Simulation summary

AlB2-type B₂Sc by r²SCAN+SOC (remark: not checked against measurements) -> G/A (ballistic) across (0001) 0.642 ×10¹⁵ S/m², G/A (ballistic) across (101̄0) 0.732 ×10¹⁵ S/m², G/A (ballistic) across (112̄0) 0.728 ×10¹⁵ S/m², G/A (ballistic) across (101̄1) 0.708 ×10¹⁵ S/m², ⟨G/A⟩ in the ballistic limit, averaged over all plane normals 0.708 ×10¹⁵ S/m²
CeMg2Si2-type As₂BaPd₂, r2SCAN structure by r2SCAN -> G/A (ballistic) across (001) 0.265 ×10¹⁵ S/m², G/A (ballistic) across (100) 0.322 ×10¹⁵ S/m², G/A (ballistic) across (110) 0.395 ×10¹⁵ S/m², G/A (ballistic) across (101) 0.329 ×10¹⁵ S/m², G/A (ballistic) across (111) 0.370 ×10¹⁵ S/m²
Al₅W [P6₃22, No. 182], r2SCAN structure by r²SCAN+SOC -> G/A (ballistic) across (0001) 0.273 ×10¹⁵ S/m², G/A (ballistic) across (101̄0) 0.321 ×10¹⁵ S/m², G/A (ballistic) across (112̄0) 0.327 ×10¹⁵ S/m², G/A (ballistic) across (101̄1) 0.307 ×10¹⁵ S/m²
Ba₂Bi₃ [Immm, No. 71], r2SCAN structure, axes a < b < c by r2SCAN (remark: without dispersion, so weakly bound layers or chains may lie too far apart) -> G/A (ballistic) across (001) 0.0642 ×10¹⁵ S/m², G/A (ballistic) across (100) 0.213 ×10¹⁵ S/m², G/A (ballistic) across (010) 0.442 ×10¹⁵ S/m², G/A (ballistic) across (110) 0.307 ×10¹⁵ S/m², G/A (ballistic) across (101) 0.198 ×10¹⁵ S/m², G/A (ballistic) across (011) 0.356 ×10¹⁵ S/m²
RhTi₂ [I4/mmm, No. 139], r2SCAN structure by r²SCAN+SOC -> G/A (ballistic) across (001) 0.402 ×10¹⁵ S/m², G/A (ballistic) across (100) 0.584 ×10¹⁵ S/m², G/A (ballistic) across (110) 0.508 ×10¹⁵ S/m², G/A (ballistic) across (101) 0.564 ×10¹⁵ S/m², G/A (ballistic) across (111) 0.511 ×10¹⁵ S/m²
Cs₇O [P6̄m2, No. 187], r2SCAN structure by r²SCAN+SOC -> G/A (ballistic) across (0001) 0.0983 ×10¹⁵ S/m², G/A (ballistic) across (101̄0) 0.104 ×10¹⁵ S/m², G/A (ballistic) across (112̄0) 0.107 ×10¹⁵ S/m², G/A (ballistic) across (101̄1) 0.110 ×10¹⁵ S/m²
B19 IrW by RPBE (remark: not checked against measurements) -> G/A (ballistic) across (001) 0.774 ×10¹⁵ S/m², G/A (ballistic) across (100) 0.992 ×10¹⁵ S/m², G/A (ballistic) across (010) 0.981 ×10¹⁵ S/m², G/A (ballistic) across (110) 1.03 ×10¹⁵ S/m², G/A (ballistic) across (101) 0.939 ×10¹⁵ S/m², G/A (ballistic) across (011) 0.970 ×10¹⁵ S/m²
cubic Laves phase Al₂La by HSE06 (remark: not checked against measurements) -> G/A (ballistic) across (001) 0.468 ×10¹⁵ S/m², G/A (ballistic) across (110) 0.461 ×10¹⁵ S/m², G/A (ballistic) across (111) 0.469 ×10¹⁵ S/m², ⟨G/A⟩ in the ballistic limit, averaged over all plane normals 0.468 ×10¹⁵ S/m²
ScPt2Si [Cmcm], r2SCAN structure, axes a < c < b by HSE06 -> G/A (ballistic) across (001) 0.249 ×10¹⁵ S/m², G/A (ballistic) across (100) 0.480 ×10¹⁵ S/m², G/A (ballistic) across (010) 0.219 ×10¹⁵ S/m², G/A (ballistic) across (110) 0.465 ×10¹⁵ S/m², G/A (ballistic) across (101) 0.430 ×10¹⁵ S/m², G/A (ballistic) across (011) 0.251 ×10¹⁵ S/m²
Os [P63/mmc] by RPBE (remark: not checked against measurements) -> G/A (ballistic) across (0001) 1.41 ×10¹⁵ S/m², G/A (ballistic) across (101̄0) 1.11 ×10¹⁵ S/m², G/A (ballistic) across (112̄0) 1.16 ×10¹⁵ S/m², G/A (ballistic) across (101̄1) 1.31 ×10¹⁵ S/m², ⟨G/A⟩ in the ballistic limit, averaged over all plane normals 1.32 ×10¹⁵ S/m²
Ag₂AlSc [Fm3̄m, No. 225] by LAK (remark: not checked against measurements) -> G/A (ballistic) across (001) 0.470 ×10¹⁵ S/m², G/A (ballistic) across (110) 0.485 ×10¹⁵ S/m², G/A (ballistic) across (111) 0.517 ×10¹⁵ S/m², ⟨G/A⟩ in the ballistic limit, averaged over all plane normals 0.493 ×10¹⁵ S/m²
B₂CoTa [Pnma, No. 62], r2SCAN structure, axes b < a < c by LAK -> G/A (ballistic) across (001) 0.260 ×10¹⁵ S/m², G/A (ballistic) across (100) 0.199 ×10¹⁵ S/m², G/A (ballistic) across (010) 0.248 ×10¹⁵ S/m², G/A (ballistic) across (110) 0.248 ×10¹⁵ S/m², G/A (ballistic) across (101) 0.237 ×10¹⁵ S/m², G/A (ballistic) across (011) 0.253 ×10¹⁵ S/m²